Simulation summary

CuIn₄ [P4/nbm, No. 125]; HSEsol; computed band gap 0.0 eV
orthorhombic GdF₃, (0 1 0) face, 10.4 Å thick; r2SCAN; computed band gap 6.1 eV [expt.: GdF3 (Pnma): band gap 11.0 eV (film)]
Rh₂Co, (0001)-cut slab, ≈13-Å-thick layer, film plane {111} in the underlying cubic frame, outermost Rh exchanged for Ag; HSE06; computed band gap 0.0 eV
BaSiTe3 [P-1], (100) surface, 11.3 Å film; HSE06; computed band gap 1.9 eV
MgHg₂SeTe₂ [Cm, No. 8], (0 1 0) face, 9.0 Å thick; HSE06; computed band gap 1.9 eV
LaRhIn2 [Cmcm]; HSE06; computed band gap 0.0 eV
Zr₄PtCu [I422, No. 97]; HSE06; computed band gap 0.0 eV
Na3LiTi4Ir4Sn4 [P-43m]; HSE06; computed band gap 1.8 eV